First-principles data

r²SCAN+rVV10 predicts that CoCp(CO)2 adsorbed on α-cristobalite SiO2(101) with 4.9 F per nm² (coverage 0.61 per nm², intact) has a shortest nonbonded distance from adsorbate O to surface Si of 3.36 Å, a largest change in Co-C bond length on adsorption of 0.032 Å and a largest change in C-C bond length on adsorption of 0.017 Å.